DFT results

compound, symmetry, theory, remark, net magnetization [μB/atom]
Cu7RuV8O32, "C2/m, monoclinic", r2SCAN+U+rVV10, the magnetic order is undecided, 0.02
LaPd2Sb2, "P4/nmm, tetragonal", r2SCAN meta-GGA, -, 0.00
Sc4Ti3N5, "P6_3/mmc, hexagonal", r2SCAN meta-GGA, -, 0.00
La3Cu5, "Cmcm, orthorhombic", r2SCAN meta-GGA, -, 0.00